We ran PBE+D3(BJ) on ReMo3S5Se3 (Pm) (-1.5% (001) biaxial strain) (remark: doubtful: the cell may not be fully relaxed) and found that its N(E) within ~0.4 eV of E$_{F}$ is 0.258 states/eV per atom, its E$_{strained}$ − E$_{unstrained}$ is 7.110 meV atom⁻¹ and its direction-averaged in-plane stress σ$_{ip}$ (positive for tension) is -3.342 GPa. We ran GGA-PBEsol on B$_{13}$P$_{2}$ (R$\bar{3}$m, No. 166) (8 GPa) and found that its N(E) within ~0.4 eV of E$_{F}$ is 0.199 states/eV per atom. We ran TPSS on V$_{5}$B$_{2}$Si T2 phase (biaxial ε$_{∥}$ = -1%, (001) plane) and found that its N(E) within ~0.4 eV of E$_{F}$ is 0.459 states/eV per atom. When TiVO4 (P21/c) is calculated with GGA-PBEsol, the N(E) within ~0.4 eV of E$_{F}$ is 0.429 states/eV per atom, the spin polarisation near the Fermi level is 86.20 % and the maximum atom-resolved spin moment is 0.745 Bohr magnetons. We ran revPBE on Nb$_{2}$CN (Imm2, No. 44) and found that its N(E) within ~0.4 eV of E$_{F}$ is 0.432 states/eV per atom. We ran GGA-PBE on magnetite (Fe3O4) (Fd-3m) and found that its N(E) within ~0.4 eV of E$_{F}$ is 0.468 states/eV per atom, its spin polarisation near the Fermi level is -77.81 % and its maximum atom-resolved spin moment is 3.436 Bohr magnetons. Experimentally, it has an ordered moment of 3.82 μB (single crystal, for Fe, 298 K, A (tetrahedral) site, 1.2% Ti, room temperature uncertain). We ran GGA-PBE on Sr$_{2}$Pd$_{5}$Cd$_{5}$ (P$\bar{6}$m2, No. 187) (biaxial ε$_{∥}$ = +1.2%, (0001) plane) and found that its N(E) within ~0.4 eV of E$_{F}$ is 0.416 states/eV per atom, its E$_{strained}$ − E$_{unstrained}$ is 1.974 meV atom⁻¹ and its direction-averaged in-plane stress σ$_{ip}$ (positive for tension) is 1.229 GPa. When Ba4Bi3 (I-43d) (+1.5% biaxial strain in the (111) plane) is calculated with GGA-PBEsol (remark: doubtful), the N(E) within ~0.4 eV of E$_{F}$ is 0.619 states/eV per atom.